Calculated properties

SiO2/Si(001) system with nitrogen incorporation, Si atom (bonded to 3 O at 1.61 to 1.62 Å and 1 N at 1.73 Å; 2.1 Å from the defect's centre; 1.7 Å into the amorphous SiO2 from the interface) at an N dangling bond (backed by two Si) with added F (charge 0; 2.1 Å into the amorphous SiO2 from the interface) in a stack; HSE06 ΔSCF (remark: atoms' shifts narrowly missed their lab check; one small model of the interface; the frozen core made Si's shifts 12% too large in test molecules; includes this model's interface dipole); Si 2p core-level binding-energy shift ΔEB from the average peak position inside the pristine silicon: 3.57 eV
SiO2/Si3N4 interface, Si atom (bonded to 4 N at 1.71 to 1.84 Å; 3.1 Å from the defect's centre; 6.9 Å into the amorphous Si3N4 from the other interface) at an N vacancy (charge -2; spin moment 1 μB; 4.6 Å into the amorphous Si3N4 from the interface) in a stack; r²SCAN ΔSCF on HSE06 geometries (remark: atoms' shifts narrowly missed their lab check; one small model of the interface; the mean of any spin-split line; atoms move off their sites; the frozen core made Si's shifts 12% too large in test molecules); Si 2p CLS vs. the same atom with the defect absent: -1.31 eV